- H-containing amorphous SiOCN (11 at.% H, simulated as Si40O40N18C10H14), reaction Si-C + H2S → Si-SH + H-C of one molecule with one Si-C bond, a 1.98-Å bond chosen so that both the transition state and the product are low in energy, with 2 O, 1 N and 1 C on the attacked Si and 2 H and 2 Si on the leaving C at 97°, 109° and 140° to the bond: transition-state theory on r2SCAN+rVV10 (remark: not checked against measurements; the glass is a bond-switching model; may be several orders of magnitude too high; includes a lasting rearrangement of the glass; no tunnelling or back reaction) log10 of the number of reactions per bond per second at 25 °C when equilibrated with the gas at 1 bar -14.5